DFT results

Calculations on BSi2P (space group I-42d, tetragonal) (+1.2% uniaxial strain along [100]) with PET-MAD-S 1.6+D3(BJ) (machine-learned potential) yield a volume of 15.0 Å³ per atom.

Calculations on LaAgCdSb2 (space group P3m1) (at 3 GPa) with DFT (PBEsol) yield a lowest optical phonon at the zone centre (negative if imaginary) of 46.32 cm⁻¹.

Calculations on ZnCo3N (space group Pm-3m, cubic) with DFT-LDA (remark: doubtful: it includes the strain energy of another functional's geometry) yield an energy of mixing from Co4N and Zn4N in the Pm-3m structure of -354.4 meV/atom.

With HSE06 hybrid DFT, we obtain for Cu2InSnSb2 (space group R3m) (on the lattice of Au2InSnSb2) a density of states within about 0.2 eV of the Fermi level of 0.471 states/eV per atom.